DFT results

Calculations on CaCr2Se4 (Fd-3m) with r2SCAN fit to orders, Monte Carlo yield a T_C (energy-mapping method) of 222 K.